DFT results

We ran HSE06 hybrid DFT on C incorporated on the O sublattice next to Cl incorporated on the O sublattice in monoclinic zirconium(IV) oxide (space group P21/c) (charge 0, spin 1/2, on the O site with 4 Zr at a mean 2.21 Å and the O site with 3 Zr at a mean 2.09 Å, about C1 symmetry, nucleus: Cl with 3 Zr at 2.43 to 2.58 Å, 1 C at 2.49 Å and 3 O at 2.67 to 2.78 Å, part of the defect, 2.49 Å from the atom with the most spin) (remark: this charge is never the stable one; the isotropic part lacks core polarization; in a test radical the isotropic part was over 25% off the all-electron value) and found that its isotropic ³⁵Cl hyperfine coupling a is 67.8 MHz and its axial ³⁵Cl hyperfine coupling b (A∥ = a + 2b) is 15.3 MHz.
When Cl incorporated on the O sublattice next to N incorporated on the O sublattice in β-gallium sesquioxide (charge +1, spin 1/2, on the O site with 3 Ga at a mean 1.91 Å and the O site with 3 Ga at a mean 1.87 Å, about C1 symmetry, nucleus: Cl with 3 Ga at 2.28 to 2.41 Å, part of the defect, 3.15 Å from the atom with the most spin) is calculated with HSE06 hybrid DFT (remark: the isotropic part lacks core polarization; in a test radical the isotropic part was over 25% off the all-electron value), the isotropic ³⁵Cl hyperfine coupling a is -0.03 MHz and the axial ³⁵Cl hyperfine coupling b (A∥ = a + 2b) is 1.35 MHz.
We ran DD-PBE0 on HSE06 geometries on a substitutional Cl atom in diamond cubic elemental silicon (space group Fd-3m) (charge 0, spin 1/2, about C1 symmetry, nucleus: Cl with 1 Si at 2.15 Å, part of the defect, 3.02 Å from the atom with the most spin) (remark: may be spin-contaminated; the isotropic part lacks core polarization) and found that its isotropic ³⁵Cl hyperfine coupling a is 10.5 MHz and its axial ³⁵Cl hyperfine coupling b (A∥ = a + 2b) is 5.03 MHz.
We ran r²SCAN on HSE06 geometries on Cl on C's site next to Ga on Si's site in 4H-SiC (space group P63mc) (4H polytype, charge +1, spin 1/2, on the hexagonal site of C and the hexagonal site of Si, about Cs symmetry, nucleus: Cl with 3 Si at 2.22 to 2.47 Å and 1 Ga at 2.36 Å, part of the defect, 2.47 Å from the atom with the most spin) (remark: the isotropic part lacks core polarization; in a test radical the isotropic part was over 25% off the all-electron value) and found that its isotropic ³⁵Cl hyperfine coupling a is 62.3 MHz and its axial ³⁵Cl hyperfine coupling b (A∥ = a + 2b) is 1.78 MHz.
We ran PBEsol on HSE06 geometries on Ca on Al's site next to Cl on O's site in α-Al2O3 (space group R-3c) (charge +1, spin 1/2, about C1 symmetry, nucleus: Cl with 3 Al at 2.13 to 2.24 Å and 1 Ca at 2.51 Å, part of the defect, 6.03 Å from the atom with the most spin) (remark: the isotropic part lacks core polarization; in a test radical the isotropic part was over 25% off the all-electron value) and found that its isotropic ³⁵Cl hyperfine coupling a is 0.62 MHz and its axial ³⁵Cl hyperfine coupling b (A∥ = a + 2b) is 1.36 MHz.
We ran DD-PBE0 on HSE06 geometries on Cl incorporated on the O sublattice in C-type yttrium sesquioxide (charge -1, spin 1, about C1 symmetry, nucleus: Cl with 4 Y at 2.54 to 2.75 Å and 2 O at 2.90 Å, part of the defect, 2.66 Å from the atom with the most spin) (remark: the isotropic part lacks core polarization) and found that its isotropic ³⁵Cl hyperfine coupling a is 6.17 MHz and its axial ³⁵Cl hyperfine coupling b (A∥ = a + 2b) is 0.36 MHz.